Computed values

When rhombohedral KErO2 (#166) (uniaxial strain ε = +1.6% along [0001]) is calculated with r²SCAN, the net spin moment is 0.75 μ_B/atom.
We ran GGA-PBEsol on monoclinic BaWAs3 (#12) and found that its enthalpy of formation is -0.24 eV/atom.
We ran MS-B86bl on hexagonal Ti6SiC2 (#174) and found that its density of electronic states g(E) within roughly 0.2 eV on either side of the Fermi level is 0.478 states/eV per atom.
When orthorhombic MnPt7 (#65) ((001) biaxial strain, ε = +0.75%) is calculated with r²SCAN, the density of electronic states g(E) within roughly 0.2 eV on either side of the Fermi level is 1.010 states/eV per atom, the spin polarization P close to the Fermi level is 13.10 % and the maximum local spin moment is 3.934 μ_B.